At the r²SCAN+rVV10 level, a 4-atom Fe cluster on monolayer MoTe2 (lowest flat-lying form) (remark: the flat form isn't level) shows a minimum Fe-Fe interatomic distance in the cluster of 2.23 Å, a shortest bond length to surface Te of 2.50 Å, a Q_Bader of the cluster of 0.74 e, a Hirshfeld net spin population N↑ − N↓ of the cluster of 12.0 μ_B and an energy to detach the cluster from the support with its shape held frozen (positive if bound) of 3.24 eV.
At the r²SCAN+rVV10 level, 3-atom Fe cluster on a free-standing MoS2 monolayer with 1/16 of the top-layer S atoms removed (energetically preferred flat adsorption geometry) shows a minimum Fe-Fe interatomic distance in the cluster of 2.28 Å, a shortest bond length to surface S of 2.25 Å, a Q_Bader of the cluster of 1.14 e, a Hirshfeld net spin population N↑ − N↓ of the cluster of 8.2 μ_B and an energy to detach the cluster from the support with its shape held frozen (positive if bound) of 5.77 eV.
According to PBEsol, Rh(111)-supported Fe5 cluster (most stable structure that is 3D or stands on the surface) has a minimum Fe-Fe interatomic distance in the cluster of 2.33 Å, a shortest bond length to surface Rh of 2.39 Å, a Q_Bader of the cluster of 1.34 e, a Hirshfeld net spin population N↑ − N↓ of the cluster of 15.4 μ_B and an energy to detach the cluster from the support with its shape held frozen (positive if bound) of 11.71 eV.
According to r²SCAN+rVV10, a 6-atom iron cluster supported on bare β-Si3N4(0001) (energetically preferred flat adsorption geometry) (remark: its magnetic state differs between methods; the surface is metastable, as it has a lower form; the flat form isn't level) has a minimum Fe-Fe interatomic distance in the cluster of 2.40 Å, a shortest bond length to surface N of 1.92 Å, a Q_Bader of the cluster of 3.31 e, a Hirshfeld net spin population N↑ − N↓ of the cluster of 19.6 μ_B and an energy to detach the cluster from the support with its shape held frozen (positive if bound) of 18.63 eV.